Computed values

Task: estimate the r2SCAN result for trigonal YHf$_2$N$_3$ (P$\bar{3}$m1, trigonal).
Answer: orbital-resolved DOS at E$_F$ for Y 4d (eV⁻¹ per Y atom) 0.36, orbital-resolved DOS at E$_F$ for Hf 5d (eV⁻¹ per Hf atom) 0.41 and orbital-resolved DOS at E$_F$ for N 2p (eV⁻¹ per N atom) 0.083